Computed values

Mn13Co10B6 in Fm-3m, cubic by r2SCAN -> formation energy -0.12 eV/atom
W4FeB4 in Immm by r2SCAN -> formation energy -0.34 eV/atom
Hf8Tl3PbC4 in R-3m, rhombohedral by r2SCAN -> formation energy -0.70 eV/atom
Cu9Al3Ge in P63/m by r2SCAN -> formation energy -0.15 eV/atom
Hf4WO11 in C2, monoclinic by HSE06 -> formation energy -3.20 eV/atom
LiCuAs in F-43m by PBEsol -> formation energy -0.32 eV/atom
ScHfRuIr in F-43m, cubic by r2SCAN -> formation energy -0.99 eV/atom
zirconium nitride (ZrN) in P-3m1, trigonal by r²SCAN+rVV10 -> formation energy -1.99 eV/atom [experimental value: ZrN (Fm-3m): formation enthalpy -87 kcal/mol, or -1.89 eV/atom (298 K)]